First-principles data

Formula  System  Theory  Remark  Ground-state partial charge on Hf from Bader analysis [e]  QTAIM charge of Hf in the presence of the core hole, including the hole's charge [e]
am-HfO2 with a surface F concentration of 6.7 at./nm²  surface Hf atom (bonded to 3 O and 3 F, and to N of the adsorbate; 2.7 Å below the adsorbate-free surface's top heavy atom) beside intact adsorbed HNMe2, coverage 0.84 per nm²  r2SCAN on r2SCAN+rVV10 geometries  one small patch, and a learned potential made the glass; the surface is metastable, as it has a lower form; a bond of the surface opens  2.67  2.82